CoNiCu5 in C2/c by DFT-PBEsol => volume 11.0 Å³ per atom
Sr2YScAu4Zn4 in C2/m by DFT-PBEsol => volume 21.6 Å³ per atom
SiGe in C2, monoclinic by DFT-PBEsol => volume 21.4 Å³ per atom
Li4CuNCl2 in Immm by DFT-r2SCAN => volume 15.6 Å³ per atom